First-principles data

| formula | symmetry | system | functional | remark | result |
|---|---|---|---|---|---|
| 4-atom Ru cluster on hydroxylated monoclinic HfO2(-111), with 2.3 terminal OH and 2.3 bridging OH per nm² | - | best structure from the search, no reaction with the substrate | r2SCAN+rVV10 | this method missed its lab check; the intact adatom is only metastable; rests on an intact structure that is metastable against reacting with the surface | cluster binding energy per atom vs. separated adatoms on the surface (positive = bound) 1.07 eV; binding energy of one atom to the rest of the adsorbed cluster, relative to an isolated adatom (positive if bound) 1.92 eV |
| α-Al2O3 | R-3c, no. 167 | complex of Al-site Hf and Al-site Ge, charge -1, spin 1/2, about C3 symmetry, nucleus: Al with 6 O at 1.85 to 1.98 Å, 4.73 Å from the atom with the most spin, mean of 3 alike | DD-PBE0 on HSE06 geometries | - | ²⁷Al CQ 2.34 MHz; net unpaired spin inside the atomic Voronoi polyhedron 0.001 electrons |
| SiH2I2* → SiH2I* + I* on the Si-terminated CoSi2(111) surface with 6.3 CH2CHCH2/nm² preadsorbed | - | in-plane cell area 1.12 nm² | rev-vdW-DF2 | this method missed its lab check on clean surfaces' barriers; the surface itself rearranges; the layer rearranges into a higher form than its reference, and a lower one may exist; the search may have missed a lower arrangement of the layer; a lower path may have been missed; no saddle, and the path may rise further | ΔE from the separately adsorbed products to the top of the proposed path 0.69 eV |
| AlN | - | complex of Al-site Zr and Al-site Sc, charge -1, spin 1, about Cs symmetry, nucleus: Al with 4 N at 1.83 to 1.90 Å, 3.24 Å from the atom with the most spin, mean of 2 alike | r2SCAN on HSE06 geometries | the sign means little, as η is near 1 | ²⁷Al CQ -2.93 MHz |
| Ti2AlN | P63/mmc, no. 194 | Na_i diffusion | PBEsol on r2SCAN geometries | not checked against measurements | migration barrier within the (001) plane 0.23 eV; upper bound on the migration barrier for three-dimensional diffusion 6.59 eV; highest saddle-point energy along the Na diffusion path relative to bulk Na 5.12 eV |
| non-polar orthorhombic (Pbcn) HfO2 with Sr on 6.25% of the cation sites and W on 6.25% of the cation sites | - | stress-free, one quasi-random Hf28Sr2W2O64 cell | HSE06 on r2SCAN+rVV10 geometries | not checked against measurements | computed band-gap energy (counting any defect levels) 4.38 eV |
| Ir/Hf(0001) (single adatom, B step, triangular microfacet) | - | - | RPBE | the adatom is metastable, as it's lower once it enters or rearranges the surface | relative energy of the lower-edge step site (terrace = 0) -0.509 eV |
| product complex of the gas-phase ligand exchange Ni(Me-amd)2 + SiH2Cl2 → Ni(Me-amd)Cl + SiH2ClN(C(CH3)(NCH3))(CH3) | - | singlet; Me-amd: N,N'-dimethylacetamidinate | ωB97X-D3(BJ) | spin-contaminated | entropy with respect to the infinitely separated reactants (298 K, 1 bar) -215.6 J/(mol K); additional inter-reactant N–Si bond distance 2.03 Å; Mayer bond order of the additional N–Si bond between the two reactants 0.51; q_Hirshfeld (first reactant fragment) 0.46 e |
| amorphous In-Zn mixed oxide with a molar In-to-Zn ratio of 1:5 | - | Zn atom (bonded to 5 O; 3.59 Å from the defect) at an O vacancy holding one H (charge -1; as H on metal; the missing O was bonded to 1 In and 3 Zn; nearest metals Zn at 1.8 Å, Zn at 2.0 Å, Zn at 2.2 Å, In at 2.7 Å and Zn at 3.0 Å) | r²SCAN | not checked against measurements; a learned potential made the glass; it may ionize in a larger cell; metals trap two of the electrons, and in HSE06 such forms are almost never as stable as charge +1; includes a lasting rearrangement of the glass; without the cell's charged background, about 0.2 eV higher per unit of positive charge; with the core hole its sign may differ | Zn 1s XPS binding energy shift (initial-state approximation) referenced to the mean of all Zn sites in the defect-free film -0.44 eV; initial-state chemical shift of the Zn 1s XPS binding energy from the same atom's defect-free value -0.07 eV |
| (2×2)-O/Ru(0001), 0.25 ML in hcp hollow sites | - | gain peak (mostly the C-H stretch of CH bonded to two C and Ru) in the infrared difference spectrum (after less before, reacting groups only, field normal to the surface, 20 cm-1 line width) of the step RuCp2 → C10H9Ru* + H* (RuCp2 dissociates at a C-H bond of a ring), in-plane cell area of 1.0 nm² | r2SCAN+rVV10 | not checked against measurements; the product may have lower forms | IR intensity gain per cell, expressed as a single line of equal peak height 4.0 km/mol |
| a Si vacancy with added 4 H near the interface of SiO2 on Si(001) (model 2) | - | 2.7 Å into the Si from interface 1 | HSE | one site in one model | net spin moment, q = 0 0.00 Bohr magnetons |
| amorphous In-Zn mixed oxide with a molar In-to-Zn ratio of 1:3 | - | O atom (neighbours Zn at 1.88 Å (which has 3 O), Zn at 1.95 Å (4 O), Zn at 1.99 Å (4 O), Zn at 2.00 Å (4 O); 3.8 Å from the defect) at an O vacancy with one H 3.4 Å away (charge -1; as H on metal; the missing O was bonded to 3 In and 1 Zn; the metals nearest to the vacant site are In at 1.7 Å, Zn at 2.0 Å, Zn at 2.2 Å, Zn at 2.7 Å and Zn at 3.0 Å) | HSE06 on r2SCAN geometries | such values missed their lab check; a learned potential made the glass; it may ionize in a larger cell; metals trap two of the electrons, and in HSE06 such forms are almost never as stable as charge +1 | ¹⁷O QCC (C_Q) 3.44 MHz; quadrupole asymmetry parameter η 0.13 |
| amorphous Ga-Zn mixed oxide with a molar Ga-to-Zn ratio of 5:1 | - | Ga atom (neighbours O at 1.83, 1.83, 1.84 and 1.85 Å; nearest metal Ga at 3.03 Å; 2.19 Å from the defect) at an O vacancy (charge +2; the missing O was bonded to 3 Ga; nearest metals Ga at 2.0 Å, Ga at 2.2 Å, Ga at 2.2 Å, Ga at 3.1 Å and Ga at 3.6 Å) | r2SCAN ΔSCF | not checked against measurements; a learned potential made the glass; without the cell's charged background, about 0.2 eV higher per unit of positive charge | core-electron binding energy shift ΔCEBE of Ga 2p from the Ga mean in the defect-free film 0.56 eV |
| bare MgO(100) surface | - | ordered monolayer of the amine C6H7N (R-NH2 → RNH2*, R = phenyl), grafting density 3.79 molecules/nm², 2 per simulation cell | rev-vdW-DF2 | not checked against measurements | monolayer formation energy per molecule from the uncoated substrate and the vapor (negative values favorable) -0.92 eV; reaction energy per unit area relative to the uncoated surface and gas-phase molecules (negative = favorable) -3.5 eV/nm² |
| TaSi2 | P6222 | Pd migration by the vacancy mechanism, on Ta's site, paired with a vacancy of Ta | PBEsol on r2SCAN geometries | not checked against measurements; an upper bound; activation energies built on it missed their lab check | migration barrier in all three dimensions 5.41 eV; energy of the highest solute–vacancy exchange transition state above the lowest-energy solute–vacancy pair 4.72 eV |
| alpha-quartz GeO2 | P3121, no. 152 | Ge-site Ti, charge 0, atom: Ge with 4 O at 1.74 to 1.76 Å, 3.2 Å from the defect | HSE06 ΔSCF on r2SCAN geometries | such values missed their lab check | binding-energy shift of the Ge 2p photoemission peak from its position in the defect-free material -0.14 eV |
| GaN | - | complex of Ga-site Sn and Ga-site B, charge +1, C1 symmetry, local vibrational mode: the 7th highest of 7, in a phonon gap | r²SCAN | its lab check passed, but had no case like this | ¹¹B→¹⁰B isotope shift of the harmonic frequency for the defect's B atom 4.1 cm^-1 |
| Si0.5Ge0.5(100) surface with every dimer capped by OH at Si and H at Ge, on alternating sides of the row | - | reaction O-H* + TiCl4 → O-TiCl3* + HCl (first ligand exchange), A = 1.22 nm² per surface cell | r2SCAN+rVV10 | not checked against measurements; one random arrangement of the alloy | reactant adsorption energy (negative if bound) -0.86 eV; reaction energy from separated reactants to separated products -0.43 eV; energy of the separated products relative to the separated reactants, at the best site found -0.48 eV; ΔE_rxn from the separated reactants to the adsorbed products, prior to desorption -0.64 eV; energy required to desorb the gaseous product 0.22 eV |
| amorphous As2Se3 | - | one H2 molecule, at one cell's lowest site, centred 3.09 Å from the nearest atom of the undisturbed glass, closest contact H to As 3.01 Å | r2SCAN on r2SCAN+rVV10 geometries | not checked against measurements; a learned potential made the glass | solution energy (relative to the free gas, negative if bound) 0.02 eV |
| amorphous In-Ga mixed oxide with a molar In-to-Ga ratio of 1:2 | - | O atom (bonded to 2 In and 2 Ga at 1.96 to 2.26 Å), undefected host, quenched structure no. 3 | r²SCAN | such values missed their lab check; a learned potential made the glass | ¹⁷O QCC (C_Q) 3.97 MHz; quadrupole asymmetry parameter η 0.72 |
| amorphous HfO2/amorphous InGa3Zn2O8 heterostructure | - | O atom (bonded to 1 H at 0.97 Å and 2 Ga at 1.83 to 1.99 Å; bonded to the added H; 3.1 Å into the amorphous InGa3Zn2O8 from the interface) at Sn on Ga's site with added H (charge +2; 2.3 Å into the amorphous InGa3Zn2O8 from the interface) in a stack | PBEsol ΔSCF on HSE06 geometries | atoms' shifts narrowly missed their lab check; one small model of the interface; includes a wider rearrangement of the stack; atoms move off their sites | ΔBE (O 1s, same atom, with defect minus without) 1.44 eV; ΔEB^initial(O 1s) vs. the same atom without the defect 0.61 eV; final-state contribution to the O 1s core-level shift relative to the same atom without the defect 0.83 eV |
| Ge(100)-(2×1), with one H on each dimer atom | - | band of the N-C stretch of CH3 bonded to N (mixed with the N-C stretch of CH2 bonded to C and N; C-C stretch of CH3 bonded to C; the higher in wavenumber of 2 such; 2 modes per cell) at the reacting site after the step Ge-H* + Hf(NEtMe)4 → Ge-Hf(NEtMe)3* + HNEtMe, 1.3 nm² cell | r2SCAN+rVV10 | the product may have lower forms | min. harmonic freq. in the band 1143 cm^-1; highest harmonic frequency in the band 1150 cm^-1 |
| vertically stacked bilayer of SnSSe over ZrSe2 (SnSSe ordered Se-Sn-S from below) in AbC AbC stacking | - | site letters run upward, cations lowercase and anions uppercase, layers constrained to equal in-plane lattice constants | rev-vdW-DF2 with spin-orbit coupling | not checked against measurements; rough, as the gap is nearly or fully closed | valence-band maximum (VBM) at Γ vs. vacuum above the slab -5.935 eV; fraction of the VBM state localized on layer 1 from the bottom 98 %; fraction of the VBM state localized on layer 2 from the bottom 2 %; conduction band minimum at M relative to the top vacuum level -5.797 eV; layer 1 character of the conduction-band minimum (bottom layer = 1) 68 %; layer 2 character of the conduction-band minimum (bottom layer = 1) 32 % |
| amorphous indium gallium zinc oxide with an atomic ratio of In:Ga:Zn = 2:1:3 | - | O atom (bonded to 2 In and 2 Zn; 2.64 Å from the defect) at an O vacancy holding one H (charge +1; as H on metal; the missing O was bonded to 3 In and 1 Zn; nearest metals In at 2.0 Å, In at 2.1 Å, Zn at 2.5 Å, In at 2.6 Å and Zn at 3.2 Å) | HSE06 on r2SCAN geometries | such values missed their lab check; a learned potential made the glass | ¹⁷O QCC (C_Q) -3.02 MHz |
| Si(110), with one H on each top Si atom, after adsorbing 1.6 HF per nm² | - | removal of one surface atom as SiF2(g), 1.25 nm² cell | rev-vdW-DF2//r2SCAN+rVV10 | not checked against measurements; a rebuilt layer, which a real surface needn't reach; an upper bound | energy of removal at the most favourable site found, using surface ligands where any are needed 1.47 eV |
| the transition state for diffusion of H into the Si/Ti-terminated TiSi(210) surface | - | axes b < c < a, the most weakly bound atom of an adsorbed layer of 10.3 H atoms/nm² (10 per cell), with the others left on the surface, between its most stable site on the surface and that up to 2.15 Å deep | rev-vdW-DF2 | the saddle leads to a state with another adatom moved | height h of H above the top atoms of the bare surface -0.41 Å; r(H–nearest Si) 1.63 Å; r(H–nearest Ti) 1.81 Å; distance d_H–H to the nearest neighbouring H of the overlayer 2.31 Å; H Bader charge -0.75 e |
| ordered Hf0.5Zr0.5O2 | Pc, no. 7 | complex of Hf-site Ti and Hf-site Sr, polar orthorhombic phase, Hf and Zr in alternate (001) planes, charge -1, spin 1/2, about C1 symmetry, nucleus: Sr with 8 O at 2.33 to 3.02 Å, part of the defect, 2.33 Å from the atom with the most spin | PBEsol on HSE06 geometries | this charge is never the stable one; the isotropic part lacks core polarization | isotropic ⁸⁷Sr hyperfine coupling constant -14.3 MHz; dipolar hyperfine coupling constant T of ⁸⁷Sr (A∥ = a_iso + 2T) -6.73 MHz |
| TaN | P-6m2, no. 187 | N-site In, chemical potentials bounded by the elemental phases or spontaneous vacancy formation, competing compounds not considered | r²SCAN | not checked against measurements; may not be converged with the cell's size | solution energy of In under Ta-rich conditions, relative to bulk In 11.20 eV; solution energy of In under N-rich conditions, relative to bulk In 13.85 eV |
| aqueous Si(NH2)3-OSiH3 + H3PO4 + H3O⁺ reaction (Si–O cleavage, silicon oxynitride cluster model) | - | 3 additional explicit water molecules, 1 M preassociated etchant, associative pathway | LC-ωPBE-D3(BJ)/SMD//B3LYP-D4 | this method missed its lab check; probably overstates the barrier, as another protonated group would leave first | effective activation Gibbs energy at 25 °C (maximum rise above the lowest preceding minimum, reactants included) 75.9 kJ/mol; log10 k (Eyring, per bond, k in s⁻¹, 25 °C, 1 M preassociated etchant) -0.5 |
| SiO2-covered 4H-SiC(1-100) | - | Si atom (bonded to 3 C at 1.89 to 1.95 Å and 1 Si at 2.51 Å; 1.5 Å from the defect's centre; 1.1 Å into the 4H-SiC from the interface) at an O vacancy (charge 0; 0.3 Å into the amorphous SiO2 from the interface) in a stack | r2SCAN ΔSCF on HSE06 geometries | atoms' shifts narrowly missed their lab check; one small model of the interface; the frozen core made Si's shifts 12% too large in test molecules | ΔBE (Si 2p, same atom, with defect minus without) -0.62 eV |
| P at the coincidence interface of Rh(111) with two sheets of graphene | - | 0.81 nm² per solute atom, 13:16 coincidence of surface unit cells, 13.9° in-plane rotation, strain in graphene of -1.6% and -1.6% | rev-vdW-DF2 | not checked against measurements; an idealized interface, with no sites tried inside the graphene | energy change on moving the solute from a substitutional site in bulk Rh to the most stable segregation site -1.21 eV |
| antipolar orthorhombic (Pbca) ZrO2 doped with 6.25 cat.% Ba, charge-compensated by oxygen vacancies on 3.12% of the O sites | - | film constrained in plane to the (111) net of the polar phase, biaxially strained by 0%, own lowest-energy orientation, alloy modeled by one Zr30Ba2O62 SQS | r2SCAN+rVV10 | - | average effective coordination number of Ba 7.2; mean bond length around Ba 2.641 Å; average effective coordination number of Zr 6.5; mean bond length around Zr 2.143 Å; average effective coordination number of O 3.2; mean bond length around O 2.142 Å |